Simulation summary

When neutral antisite scandium on the zinc sublattice (site 3 of 3) in Ag1 Sc4 Zn5 (space group P4/mmm) (40-site supercell, all Δμ = 0 relative to the elemental phases) is calculated with PBEsol, the E_form is 1.70 eV. When an ordered SrMg0.5Zn0.5(110) slab (space group P4/mmm) (8.2-Å-thick slab) is calculated with r²SCAN+SOC, the work function φ is 2.67 eV. We ran r²SCAN on an arsenic-on-tin substitution in Ca1 Ga1 Ir1 Sn1 (space group Cmc2_1) (1 out of 8) and found that its cell parameter a is 4.257 Å, its b lattice parameter is 10.62 Å, its lattice parameter c is 7.228 Å, its mean distance between the dopant and its 12 nearest neighbours is 3.032 Å and its per-atom volume change ΔV/V_0 is -1.027 %. We ran HSE06 on the (110) surface of Pb2HgO2Cl2 (space group C2/m) (7.3 Å film) and found that its electron affinity (EA) is 3.39 eV.